First-principles data

| formula | case | method | remark | result |
|---|---|---|---|---|
| hydrogenated amorphous SiC with 42 atomic percent hydrogen (simulated as Si₄₀C₄₄H₆₀) | reaction Si-H + H2 → Si-H + H2 of one molecule with one Si-H bond, single 1.48 Å bond chosen as typical, d(Si–H) = 1.48 Å and d(Si–C) = 1.85, 1.87, 1.89 Å at the attacked Si, leaving H coordinated to 1 Si | transition-state theory on r²SCAN+rVV10 | not checked against measurements; the glass is a bond-switching model; other bonds change too; may be several orders of magnitude too high; no tunnelling or back reaction | common logarithm of the rate constant in s⁻¹ at T = 25 °C, given a molecule neighboring the bond -36.9; common logarithm of the rate per bond in s⁻¹ at sorption equilibrium with 1 bar of gas at 25 °C -39.9 |
| gaseous Mo(CO)4(PMe3) | name: tetracarbonyl(trimethylphosphine)molybdenum | ωB97M-V//ωB97X-D3(BJ) | - | ΔE_relax (cation, neutral geometry → cation geometry) -0.33 eV; energy of the relaxed anion relative to the anion at the neutral geometry -0.13 eV |
| CH₃C/PtSi(011), Si-terminated (axes b < a < c) | in-plane cell area 1.58 nm² | rev-vdW-DF2 | the surface itself rearranges | WF at 8.9 per nm² 3.75 eV; average QTAIM (Bader) charge per adsorbate at 8.9 nm⁻² -1.32 e |
| amorphous indium-zinc oxide (1:2 In:Zn) | In atom (bonded to 5 O; 3.31 Å from the defect) at interstitial H (charge +1; as a hydroxyl; nearest metals Zn at 2.5 Å, Zn at 2.5 Å, In at 2.7 Å, In at 2.9 Å and Zn at 3.1 Å) | HSE06 on r²SCAN geometries | such values missed their lab check, which had only other elements; a learned potential made the glass; includes a lasting rearrangement of the glass | C_Q(¹¹⁵In) -211 MHz |